Computed values

When CaRh2GaSi (I4mm) is calculated with LAK, the E_f is -0.87 eV/atom. When HfS (P63/mmc) is calculated with HISS, the theoretical band gap Eg is 0.00 eV. We ran PBEsol on TiRhSi (titanium rhodium silicide) (P63/mmc, #194) and found that its E_f is -0.93 eV/atom. We ran r²SCAN on PbHg3S4 (I-42m) (remark: without LO-TO splitting) and found that its highest Γ-point phonon frequency is 269 cm⁻¹. When CsRb2InCl4 (cesium rubidium indium chloride) (P2/m, #10) is calculated with r²SCAN, the density is 3.148 g/cm3, the mean nearest-neighbour (NN) spacing is 3.291 Å, the unit-cell parameter a is 8.132 Å, the b is 4.712 Å, the cell length c is 8.180 Å and the interaxial angle β in the conventional cell is 109.4 degrees. Experiment gives In2S3 (I41/amd) an electronic permittivity of 6.5. Experiment gives In2S3 (γ, P-3m1) a refractive index of 3.06 (300 K, As-doped). We ran r²SCAN on indium sulfide (In2S3) (C2/m, #12) and found that its lowest optical phonon frequency at Γ (imaginary shown as negative) is 43.41 cm⁻¹, its mean clamped-ion dielectric constant is 7.096 and its zero-frequency electronic refractive index (directional average) is 2.664. We ran r²SCAN on Mo2Si3C5 (R3m, #160) (-1.5% uniaxial strain along [0001]) and found that its unit-cell parameter a is 3.110 Å, its cell length c is 40.31 Å, its density is 4.961 g/cm3, its mean nearest-neighbour (NN) spacing is 1.912 Å, its shortest Si–neighbor distance in the first coordination shell is 1.874 Å and its first-shell Si bond distance (max.) is 1.926 Å. We ran r2SCAN+rVV10 on TlNbOBr4 (C2, #5) (at 1 GPa) and found that its lowest optical phonon frequency at Γ (imaginary shown as negative) is 32.49 cm⁻¹. When Ru3Zn intermetallic (P-6m2, #187) (-1% biaxial strain in the (10-10) plane) is calculated with HISS, the atomic volume is 13.0 Å3/atom. When SnGe3C2 (P3m1) (at 5 GPa) is calculated with SOGGA, the mean density of states in a window of roughly ±0.2 eV centred on EF is 0.210 states/eV per atom. When PbAs2Te4 (R-3m, #166) is calculated with rVV10, the atomic volume is 31.2 Å3/atom. When LiOsF6 (lithium osmium fluoride) (R-3, #148) is calculated with DD-PBE0, the magnetic moment per atom is 0.38 μB per atom.